Calculated properties

PBEsol on r2SCAN geometries run on cubic Nb [Im-3m], lithium diffusing interstitially (remark: the same calculation in r2SCAN missed its lab check) finished: height of the highest saddle point above the substitutional configuration of the diffusing atom = 2.22 eV
optB86b-vdW on r2SCAN geometries run on cubic W [Pm-3n], iridium diffusing interstitially (remark: the same calculation in r2SCAN missed its lab check) finished: height of the highest saddle point above the substitutional configuration of the diffusing atom = 7.66 eV